crystal; theory; remark; result
AlH3(a) → AlH2(a) + H(a) on RhAl(110)-Al/Rh; harmonic transition-state theory on rev-vdW-DF2; this method missed its lab check on barriers; "decadic logarithm of the forward rate coefficient in s⁻¹ at 200 °C 12.9; decadic logarithm of the forward rate coefficient in s⁻¹ at 300 °C 12.9; decadic logarithm of the forward rate coefficient in s⁻¹ at 400 °C 13.0; log10 of the site-normalized backward rate constant in s⁻¹ at unit coverages, 300 °C 12.2; log10 of the reactive uptake coefficient per gas-surface collision at T = 300 °C 0.0"
reaction IrCl(CO)3* + Al* → Ir(CO)3* + AlCl* on the Ir(111) surface; harmonic transition-state theory on r2SCAN+rVV10//rev-vdW-DF2; the same calculation in rev-vdW-DF2 missed its lab check on barriers; "log10 of the forward rate constant in s⁻¹ at 200 °C, per site at unit coverages 10.4; log10 of the forward rate constant in s⁻¹ at 300 °C, per site at unit coverages 10.8; log10 of the forward rate constant in s⁻¹ at 400 °C, per site at unit coverages 11.1; log10 of the site-normalized backward rate constant in s⁻¹ at unit coverages, 300 °C -0.3"